Calculated properties

## orthorhombic W₃CoB₃ (Cmcm)
DFT-LDA results
near-Fermi-level density of states (DOS, window half-width ≈ 0.4 eV): 0.431 states/eV per atom

## cubic Fe₂Pd (Fd3̄m)
rMS-RPBEl results
near-Fermi-level density of states (DOS, window half-width ≈ 0.4 eV): 0.625 states/eV per atom
DOS spin polarization near EF: -29.78 %
maximum local spin moment: 2.759 μ_B